Computed values

ordered Sn$_{0.125}$Si$_{0.875}$ in #156 by DFT-PBEsol (remark: without LO-TO splitting) -> ω$_{max}$(Γ) 483 cm⁻¹
Zr$_{3}$CN in #160 by PET-OMAD-S (machine-learned potential) (remark: without LO-TO splitting) -> ω$_{max}$(Γ) 562 cm⁻¹